compound  space group  case  functional  E_f [eV]
AcGaN  P4/nmm  neutral N vacancy, N-rich  DFT-r2SCAN  2.81
Ca2Pt3O8  R-3m  point defect V(O)⁰, O-rich  DFT-r2SCAN  2.40
ordered AgTe0.5S1.5  Cc  point defect V(Ag)⁰, Ag-rich  r2SCAN+rVV10  0.95
AgMg2InSe4  Cm  neutral Ag vacancy, Ag-rich  r2SCAN+rVV10  0.70
magnesium aluminate spinel  Fd-3m  point defect V(O)⁰, O-rich  r2SCAN+U  7.38
aluminum nitride (AlN)  -  point defect V(N)⁰, N-rich  DFT-PBEsol  6.10
yttrium orthovanadate (YVO4)  I4_1/amd  point defect Vac(Y)⁰, Y-rich  DFT-r2SCAN  16.14
Sr3Al3N5  P-1  point defect V(Al)⁰, Al-rich  DFT-r2SCAN  7.39
IrWO6  P2_1/c  point defect V(O)⁰, O-rich  DFT-r2SCAN  1.87
ordered HoGe0.25Si0.75  Pmm2  point defect V(Si)⁰, Si-rich  DFT-r2SCAN  2.44
magnesium zirconate (MgZrO3)  R-3  point defect V(O)⁰, O-rich  DFT-r2SCAN  7.09
BiInS2  R-3m  point defect V(In)⁰, In-rich  DFT-r2SCAN  0.46
Al2Hf5N3  R-3m  point defect V(N)⁰, N-rich  DFT-r2SCAN  4.04
ScRh4In3  Im-3m  point defect V(In)⁰, In-rich  DFT-r2SCAN  2.18
Mg2HgSe3  Cc  point defect V(Mg)⁰, Mg-rich  r2SCAN+rVV10  4.98
Ti2BN  Cmcm  point defect V(N)⁰, N-rich  DFT-r2SCAN  3.77
olivine-type calcium thiosilicate  -  point defect V(S)⁰, S-rich  DFT-r2SCAN  3.44
Sr2Hf3S8  C2/m  point defect V(S)⁰, S-rich  DFT-r2SCAN  4.28
AgAuTeS3  P2_1/m  point defect V(S)⁰, S-rich  DFT-r2SCAN  1.08
HgGeS  P2_1/m  point defect V(S)⁰, S-rich  DFT-r2SCAN  1.73
Ag2ZnGeTe4  I-4  neutral Ag vacancy, Ag-rich  r2SCAN+rVV10  0.22
Ag3PbS4  I-42m  point defect V(Ag)⁰, Ag-rich  r2SCAN+rVV10  1.19
Ti6WRh5  Cmmm  neutral Ti vacancy, Ti-rich  DFT-r2SCAN  2.05
Bi6TeO12  R-3  point defect V(O)⁰, O-rich  r2SCAN+rVV10  2.53